First-principles data

Mg₃Zn₃S₅Se (No. 156), Zn-site Ga (site 1 of 3), 1 out of 12; GGA-PBEsol; energy of substitution: 1.3 eV
ZrTiTe₄ (No. 10); MACE-MPA-0 (machine-learned potential) (remark: doubtful: it includes the strain energy of another functional's geometry); ΔE_f: -0.8 eV atom⁻¹
RbC₈ (No. 191); DFT-LDA (remark: doubtful: it includes the strain energy of another functional's geometry); ΔE_f: 0.1 eV atom⁻¹ [observed: RbC8 (Fddd): formation enthalpy = -48.5 kJ/mol (from graphite and excess metal)]
NbSi2, (0001) film, about 13 Å thick, with Mo for the outermost Nb; DFT-LDA; calculated energy band gap: 0.0 eV